r²SCAN+U (on a learned potential's structures, which DFT didn't relax again where its forces were small, with any size correction from that potential's own relaxations) predicts that MnCuO2 [C2/m] (remark: here with no correction for the supercell's size) has a migration energy for vacancy-mediated O diffusion along the most favorable pathway of 0.87 eV.

r²SCAN (on a learned potential's structures, which DFT didn't relax again where its forces were small, with any size correction from that potential's own relaxations) predicts that calcium tantalum oxynitride [Pna21] (ion: O, by: vacancy, directions: 1) (remark: here with no correction for the supercell's size) has a migration energy for vacancy-mediated O diffusion along the most favorable pathway of 0.90 eV.

r²SCAN+U+rVV10 (on a learned potential's structures, which DFT didn't relax again where its forces were small, with any size correction from that potential's own relaxations) gives MoAs2O7 [P21/c] (remark: here with no correction for the supercell's size) a migration energy for vacancy-mediated O diffusion along the most favorable pathway of 1.52 eV.

r²SCAN (on a learned potential's structures, which DFT didn't relax again where its forces were small, with any size correction from that potential's own relaxations) gives Ti2SnO6 [P-31m] a migration energy for vacancy-mediated O diffusion along the most favorable pathway of 1.25 eV.